Calculated properties

We ran DFT (r2SCAN) on Hf2NbTe6 (space group P-31c) (remark: doubtful: it includes the strain energy of another functional's geometry) and found that its ΔE_f is -0.79 eV per atom. When BaRhBiO6 (space group P-31m) is calculated with DFT-PBEsol, the ΔE_f is -1.29 eV per atom. We ran PET-OMat-S (machine-learned potential) on Nb5W2 (space group R-3m) and found that its ΔE_f is -0.01 eV per atom. We ran mBEEF on C18H14O2Se2 (space group P-1) (remark: doubtful: it includes the strain energy of another functional's geometry) and found that its ΔE_f is -0.06 eV per atom. We ran vdW-DF-cx on CoPtIr2Si5 (space group P3m1) (remark: doubtful: it includes the strain energy of another functional's geometry) and found that its ΔE_f is -0.41 eV per atom. When Sb5GaP5As (space group Pmm2) is calculated with DFT-PBEsol, the ΔE_f is 0.27 eV per atom. We ran DFT-PBEsol on CoCrCl6 (space group R-3) and found that its ΔE_f is -0.78 eV per atom. We ran OFR2 on VSnSe3Te (space group Cm) (remark: doubtful: it includes the strain energy of another functional's geometry) and found that its ΔE_f is -0.45 eV per atom. When Ge2H4O2SSe (space group Pc) is calculated with r²SCAN+rVV10, the ΔE_f is -0.30 eV per atom. We ran PET-OMat-S (machine-learned potential) on FeRh4AgGa2 (space group P4/mmm) and found that its ΔE_f is -0.31 eV per atom. When RhSbSe4 (space group C2/m) is calculated with rev-vdW-DF2 (remark: doubtful: it includes the strain energy of another functional's geometry), the ΔE_f is -0.31 eV per atom. When Ca2LaBiO6 (space group R-3) is calculated with DFT-PBEsol, the ΔE_f is -2.48 eV per atom.